First-principles data

Q: What does r2SCAN meta-GGA give for the $\mathrm{Re_{Mo}}$ defect in Ta-W-Mo-Co compound TaWMo$_{2}$Co$_{12}$ (space group P-6m2, hexagonal) (1 in 6)?
A: The substitution energy is 0.09 eV.

Task: estimate the r2SCAN meta-GGA result for TaTiCo4Al10 (space group C2/m).
Answer: formation energy -0.13 eV/atom

Task: estimate the PBEsol+D3 result for ZnHgSe2 (space group Cm).
Answer: volume 24.6 Å³/atom

Q: What does r2SCAN+rVV10+SOC give for a (11-20)-oriented surface of strontium lanthanum phosphide (SrLa$_{2}$P) (space group R3m, rhombohedral) (8.1 Å film) (remark: doubtful: it includes the strain energy of another functional's geometry)?
A: The surface energy is 0.82 J/m2.